DFT results

When Sc₃TaCo₄ (P4/mmm, No. 123) is calculated with r2SCAN, the sizes of spin moments (with spin-orbit coupling, Sc) is 0.32 μB, the sizes of spin moments (with spin-orbit coupling, Ta) is 0.16 μB, the sizes of spin moments (with spin-orbit coupling, Co) is 1.24 μB and the net spin moment (with spin-orbit coupling) is 2.30 μB per formula unit.
We ran r²SCAN+U on NiPtCm₂O₆ (P2₁/c, No. 14) and found that its sizes of spin moments (with spin-orbit coupling, Ni) is 1.67 μB, its sizes of spin moments (with spin-orbit coupling, Cm) is 6.19 μB and its net spin moment (with spin-orbit coupling) is 1.99 μB per formula unit.
When Co₂Pt (C2/m, No. 12) is calculated with r2SCAN, the sizes of spin moments (with spin-orbit coupling, Pt) is 0.37 μB and the net spin moment (with spin-orbit coupling) is 4.36 μB per formula unit.
When Cs2NaNbI6 (Fm-3m) is calculated with r²SCAN+rVV10, the sizes of spin moments (with spin-orbit coupling, Nb) is 1.45 μB.
When MnPt₅Zn₆ (Cmmm, No. 65) is calculated with r2SCAN, the sizes of spin moments (with spin-orbit coupling, Mn) is 3.90 μB.
We ran r2SCAN on Hg₂PuO₅ (C2/c, No. 15) and found that its sizes of spin moments (with spin-orbit coupling, Pu) is 1.56 μB and its net spin moment (with spin-orbit coupling) is 1.86 μB per formula unit.
We ran r2SCAN on Ni₄RhPt (P4/mmm, No. 123) and found that its sizes of spin moments (with spin-orbit coupling, Ni) is 0.88 μB, its sizes of spin moments (with spin-orbit coupling, Rh) is 0.87 μB, its sizes of spin moments (with spin-orbit coupling, Pt) is 0.27 μB and its net spin moment (with spin-orbit coupling) is 4.34 μB per formula unit.
When Ca₂Pt₂O₇ (Fd3̄m, No. 227) is calculated with r2SCAN, the sizes of spin moments (with spin-orbit coupling, Pt) is 0.02 μB and the net spin moment (with spin-orbit coupling) is 0.37 μB per formula unit.
We ran r2SCAN on La₂Np₂O₇ (Fd3̄m, No. 227) and found that its sizes of spin moments (with spin-orbit coupling, Np) is 2.46 μB and its net spin moment (with spin-orbit coupling) is 5.71 μB per formula unit.
We ran r²SCAN+U on Ba₃Sn₂MoO₉ (C2/m, No. 12) and found that its sizes of spin moments (with spin-orbit coupling, Mo) is 1.11 μB.
We ran r²SCAN+U on CdPuO₄ (Cmmm, No. 65) and found that its sizes of spin moments (with spin-orbit coupling, Pu) is 1.79 μB.
We ran r2SCAN on CoPt5Sb (P4/mmm) and found that its sizes of spin moments (with spin-orbit coupling, Co) is 2.36 μB.
We ran r2SCAN on Th₃CmO₈ (R3̄m, No. 166) and found that its sizes of spin moments (with spin-orbit coupling, Cm) is 5.67 μB and its net spin moment (with spin-orbit coupling) is 5.82 μB per formula unit.
When Rb₃CuHg₂Cl₉ (C2/m, No. 12) is calculated with r²SCAN+U+rVV10, the sizes of spin moments (with spin-orbit coupling, Cu) is 0.53 μB.
When Mn₅Ni₈Sn₃ (R3̄m, No. 166) is calculated with r2SCAN, the sizes of spin moments (with spin-orbit coupling, Mn) is 3.79 μB and the net spin moment (with spin-orbit coupling) is 22.92 μB per formula unit.
When HfZrCoSi₂ (C2/m, No. 12) is calculated with r2SCAN, the sizes of spin moments (with spin-orbit coupling, Co) is 0.84 μB.